Within r2SCAN+rVV10, a surface Hf atom (bonded to 6 O, and to Cl of the adsorbate; 1.4 Å below the adsorbate-free surface's top heavy atom) beside intact adsorbed Cl2 on clean monoclinic HfO$_2$(-111) slab (adsorbate coverage of 0.76 per nm²) (remark: at best metastable, as a reacted form is lower) is found to have a shortest Hf-O bond distance of 2.04 angstrom, a distance from Hf to its farthest bonded O neighbor of 2.18 angstrom and a Hf–Cl(ads) bond length of 2.65 angstrom.